LuWO₄ (space group P2/c), P = 20 GPa / HSEsol (remark: doubtful: the run may have ended in a false, metastable or unconverged electronic or spin state) / density of states within about 0.4 eV of the Fermi level 0.220 states/eV per atom
NiPd₃Ag (space group C2/c) / r²SCAN / density of states within about 0.4 eV of the Fermi level 0.802 states/eV per atom / spin polarisation near the Fermi level -41.25 % / highest zone-centre vibration of the computed cell 226.8 cm⁻¹ / largest spin moment on one atom 1.153 μB / energy of mixing from Pd4Ag and Ni4Ag in the Immm structure -4.606 meV/atom
Hf₄VS₆Se₄ (space group P3m1) / PBEsol+SOC / density of states within about 0.4 eV of the Fermi level 0.238 states/eV per atom / largest spin moment on one atom 1.242 μB / largest orbital moment on one atom, in size 0.019 μB
CoTeO (space group P4/nmm) / HSE06 / density of states within about 0.4 eV of the Fermi level 0.185 states/eV per atom / spin polarisation near the Fermi level 25.03 % / largest spin moment on one atom 2.632 μB
Hf₂SnPtSe₈ (space group P2/m), ε_[100] = +1.2%, uniaxial / rVV10 / density of states within about 0.4 eV of the Fermi level 0.284 states/eV per atom / energy relative to the unstrained cell 0.738 meV/atom / uniaxial stress, positive in tension 0.826 GPa
Cu6SnTeSe4S4 (space group Imm2) / r2SCAN+rVV10 / density of states within about 0.4 eV of the Fermi level 0.300 states/eV per atom
titanium tritelluride (space group P2₁/m) / HSE06+D3(BJ) / density of states within about 0.4 eV of the Fermi level 0.236 states/eV per atom / highest zone-centre vibration of the computed cell 283.2 cm⁻¹
SrNbP₂O₈ (space group C2/m) / HISS (remark: doubtful: a missing or small moment may come from starting with too little spin, or none) / density of states within about 0.4 eV of the Fermi level 0.184 states/eV per atom
YScSb (space group P4/nmm) / LDA / density of states within about 0.4 eV of the Fermi level 0.891 states/eV per atom
Ti₃NbB₄ (space group Cm) / HSE06 / density of states within about 0.4 eV of the Fermi level 0.323 states/eV per atom / shear modulus (Hill average) 217.8 GPa / Young's modulus (Hill average) 502.7 GPa / highest zone-centre vibration of the computed cell 757.0 cm⁻¹ / energy of mixing from NbB and TiB in the Cmcm structure -7.329 meV/atom / Poisson's ratio (Hill average) 0.154
L12 ZrPt3 (space group Pm-3m) / TM / density of states within about 0.4 eV of the Fermi level 0.289 states/eV per atom
MgMn₃AuSn (space group R3m) / PBEsol (remark: not the ground state; doubtful) / density of states within about 0.4 eV of the Fermi level 1.151 states/eV per atom / highest zone-centre vibration of the computed cell 266.8 cm⁻¹
Mg₃HfZr₂Ni₆ (space group Immm) / r²SCAN / density of states within about 0.4 eV of the Fermi level 0.696 states/eV per atom / highest zone-centre vibration of the computed cell 306.6 cm⁻¹ / energy of mixing from MgZrNi2 and MgHfNi2 in the Fm-3m structure 0.497 meV/atom
GdYBi (space group I4/mmm) / r²SCAN / density of states within about 0.4 eV of the Fermi level 0.679 states/eV per atom / spin polarisation near the Fermi level 0.11 % / highest zone-centre vibration of the computed cell 151.9 cm⁻¹ / largest spin moment on one atom 7.760 μB
SrIrFeGe2 (space group F222) / r²SCAN / density of states within about 0.4 eV of the Fermi level 0.581 states/eV per atom / spin polarisation near the Fermi level -14.38 % / highest zone-centre vibration of the computed cell 241.1 cm⁻¹ / largest spin moment on one atom 2.782 μB
HfTi₄Mn (space group P1̄) / AM05 / density of states within about 0.4 eV of the Fermi level 1.000 states/eV per atom
Pd₃PtSn₄ (space group Pm) / LDA / density of states within about 0.4 eV of the Fermi level 0.284 states/eV per atom
Ba₂Sr₂ZnAu (space group P4̄m2) / HSE06 / density of states within about 0.4 eV of the Fermi level 1.086 states/eV per atom / highest zone-centre vibration of the computed cell 102.2 cm⁻¹ / energy of mixing from Sr4ZnAu and Ba4ZnAu in the P4/mmm structure 1.601 meV/atom
ordered Hf₀.₂₅Zr₀.₇₅WN (space group I4mm) / HSE06 / density of states within about 0.4 eV of the Fermi level 0.331 states/eV per atom / shear modulus (Hill average) 161.0 GPa / Young's modulus (Hill average) 406.3 GPa / elastic constant C11 531.6 GPa / elastic constant C12 158.5 GPa / elastic constant C13 170.2 GPa
Lu₁₀PN (space group P2/m) / HSE06 / density of states within about 0.4 eV of the Fermi level 0.862 states/eV per atom
Nb₂VMn₃ (space group P4/mmm) / WC / density of states within about 0.4 eV of the Fermi level 0.565 states/eV per atom
hexagonal titanium diboride / r²SCAN / density of states within about 0.4 eV of the Fermi level 0.135 states/eV per atom / Drude plasma energy (mean over directions) 3.709 eV / Drude plasma energy (in the basal plane) 3.800 eV / resistivity times mean free path, ρλ (mean over directions) 22.80 10⁻¹⁶ Ω m² / resistivity times mean free path, ρλ (in the basal plane) 20.97 10⁻¹⁶ Ω m² / resistivity times mean free path, ρλ (along c) 27.63 10⁻¹⁶ Ω m²
HfZr5C3N3 (space group P3m1), on the lattice of HfNb5C3N3 / PBEsol / density of states within about 0.4 eV of the Fermi level 0.244 states/eV per atom
Sr₄P₃N (space group Cm) / PBEsol / density of states within about 0.4 eV of the Fermi level 0.434 states/eV per atom / highest zone-centre vibration of the computed cell 958.4 cm⁻¹